Calculated properties

Pr₆Ni₂N (space group P2₁/c, #14); DFT-r2SCAN; crystallographic density Dx: 6.85 g/cm^3; E_compound − E_competing phases: 16 meV per atom; Fermi-level density of states: 0.77 per eV per atom
Au₄GeO₄ (space group P4₂/n, #86); DFT-r2SCAN; average volume per atom: 15.7 A^3/atom
HoIn₃ (space group Pm-3m, #221); DFT-r2SCAN; E_f: -0.52 eV per atom
Zr6CI12 (space group R-3), (10-11) surface; DFT-r2SCAN; ionization potential: 4.26 eV
ZrTe₄ (space group P2₁/m, #11), temperature: 300; r2SCAN+rVV10; highest principal lattice thermal conductivity (LTC) at 300 K from an r2SCAN phonon BTE calculation: 4.18 W/m·K; mean κ_lat at 300 K with no phonon–isotope scattering (r2SCAN phonon BTE): 2.14 W/m·K; r2SCAN BTE 4ph share of heat-carrying phonon scattering at T = 300 K: 6.6 %; phonon mean free path at which the normalized cumulative κL reaches 0.5 (BTE with r2SCAN, T = 300 K): 33.4 nm; κL along a at 300 K (BTE, r2SCAN): 0.97 W/m·K; lattice thermal cond. κ_latt ∥ b (T = 300 K, r2SCAN, Boltzmann eq.): 4.18 W/m·K
(102)-oriented SrPd₂Zn₂ surface (space group I4/mmm, #139); DFT-r2SCAN; surface energy γ: 1.00 J/m²
Sc₃CoRu₂ (space group Cmmm, #65); DFT-r2SCAN; maximum magnetic moment on an individual atom: 1.22 μB; μ0M: 0.00 T; magnitude of the spin polarization at the Fermi level: 0.00 %; min(E_non-FM) − EFM: -80 meV per magnetic atom
Mg₂SeS (space group P-4m2, #115); Kwant, on bands from HSE06 with spin-orbit coupling; reverse tunneling current at VR = 0.3 V: -4.05 log₁₀ of A/cm²
Ba₃Ta₂O₇ (space group I4/mmm, #139); DFT-r2SCAN; phonon mean free path at which the normalized cumulative κL reaches 0.5 (BTE with r2SCAN, T = 300 K): 35.9 nm; r2SCAN BTE 4ph share of heat-carrying phonon scattering at T = 300 K: 6.2 %
PrCuZn (space group Pnma, #62); DFT-r2SCAN; E_f: -0.28 eV per atom
wurtz-stannite Li₂CdGeO₄; r2SCAN, for one domain at 0 K; magnitude of the longitudinal piezoelectric coefficient d33 along c: 11.8 pC/N
Tl₂Mn₃F₈ (space group R-3m, #166); r2SCAN+U; crystallographic density Dx: 5.18 g/cm^3; E_compound − E_competing phases: 67 meV per atom